formula, system, method, remark, result, experiment
interface between Cr and GaN (101̄0), -, r²SCAN with HSE06 band edges, this method failed its lab check, n-type barrier height 0.87 eV; p-type barrier height 2.28 eV, "Cr on GaN: Schottky barrier for electrons = 0.58 eV (chemically cleaned, air-exposed surface, C-V)"
Pmn21 Te2SO7(010) on P42/mnm TiO2(100), -, r²SCAN+rVV10 with HSE06 band edges, -, valence-band offset (film minus the substrate) -1.83 eV; conduction-band offset (film minus the substrate) -0.38 eV, -
MoSSe on PtTeS, -, r²SCAN+rVV10 with HSE06 band edges, -, conduction-band offset (top layer minus the bottom layer) 1.447 eV, -
YAg (110) on top of trigonal SiO₂ (101̄0), -, r²SCAN+rVV10, -, minimum interfacial distance 2.04 Å, -
interface between VIr and 6H-SiC (0001̄), -, DFT (r2SCAN), -, interfacial energy γ 1.39 J/m2, -
Ba₃As₂O₈ (011̄2) on top of SrCN₂ (011̄2), -, r²SCAN+rVV10, -, work of separation 0.98 J/m2; minimum interfacial distance 2.46 Å; interface dipole 0.03 eV, -
Pd substituting for Ni at the type-B NiSi₂(111)/Si(111) interface, 0.49×10¹⁴ per cm², DFT (r2SCAN), another sort of site lies lower; an idealized interface; this method failed its lab check, "segregation energy E_seg from the NiSi₂ interior -0.31 eV; Δφ_Bn, doped minus clean interface -0.01 eV", -
F-43m BP(110) on Pm-3m SrTiO3(110), -, r²SCAN+rVV10, -, work of separation 1.47 J/m2; minimum interfacial distance 1.44 Å; interface dipole 1.68 eV, -
Cd₃Nb/amorphous ZrO₂ stack, -, r²SCAN with HSE06 band edges, a learned potential made the glass; doubtful, p-type barrier height 4.10 eV, -
Fm-3m BaS(100) on P212121 Ag2GeO3(001), -, r²SCAN+rVV10, -, work of separation 1.21 J/m2; minimum interfacial distance 2.41 Å; interface dipole -2.01 eV, -
Ru₂Si (010) contact on TiNiSn (110), -, r²SCAN+rVV10 with HSE06 band edges, this method failed a lab check: a barrier's change between two metals on one substrate, n-type barrier height 0.02 eV; p-type barrier height 0.57 eV, -
Nb (100) on top of BaNb₄O₆ (001), -, r²SCAN+rVV10, -, work of separation 2.46 J/m2; minimum interfacial distance 2.17 Å; contact potential 0.47 eV, -
SrVO3 on AlAs(001), -, DFT (r2SCAN), -, interfacial energy γ -1.68 J/m2, -
SnS2 on WS2, -, r²SCAN+rVV10 with HSE06 band edges, -, conduction-band offset (top layer minus the bottom layer) -1.108 eV, -
Nb₅Se₄ (110) on top of LuS (100), -, r²SCAN+rVV10, -, work of separation 1.14 J/m2; minimum interfacial distance 2.69 Å; contact potential 1.55 eV, -
"interface between ZrSi and Si (001), with segregated Te", -, r²SCAN with HSE06 band edges, this method failed its lab check, n-type barrier height 0.37 eV; p-type barrier height 0.75 eV, -
PbF₂ (111)/Ca (111) interface, -, r²SCAN+rVV10, the interface didn't stay intact, interfacial spacing d -2.65 Å, -
β-Ga₁.₅Al₀.₅O₃/β-Al₀.₂₅In₀.₂₅Ga₁.₅O₃ heterostructure (substrate: β-AlIn₀.₂₅Ga₀.₇₅O₃(001)), -, a dielectric-dependent hybrid + SOC, -, conduction-band offset (second layer minus the first layer) -0.368 eV; calculated band gap E_g of the first layer 5.475 eV; calculated band gap E_g of the second layer 5.080 eV, -
crystalline Ta3V on amorphous Al2O3 with 7 O/nm² between them, -, r²SCAN with HSE06 band edges, a learned potential made the glass; doubtful, p-type barrier height 3.922 eV, -
Au(001) on SrVO3(110) (cubic perovskite structure), -, r²SCAN+rVV10, -, work of separation 0.82 J/m2; work of adhesion W_ad (at most 2γ_metal) 0.82 J/m2; Young's contact angle 114 deg; interfacial spacing d 2.14 Å, -
hexagonal CdS (101̄0) on top of InGaO₃ (101̄0), -, r²SCAN+rVV10, -, work of separation 0.75 J/m2; minimum interfacial distance 2.25 Å; interface dipole 0.39 eV, -
P4/mmm TiAl(101) on I41/a CaZnF4(112), -, r²SCAN+rVV10 with HSE06 band edges, this method failed a lab check: a barrier's change between two metals on one substrate, n-type barrier height 1.51 eV; p-type barrier height 6.31 eV, -
Cr on BAs(001), -, DFT (r2SCAN), -, interfacial energy γ 1.91 J/m2, -
ScAl₃N₄ (010) [wurtzite (11-20)] on top of tetragonal ZrO₂ (100), -, r²SCAN+rVV10, -, work of separation 1.81 J/m2; minimum interfacial distance 1.78 Å; interface dipole 0.57 eV, -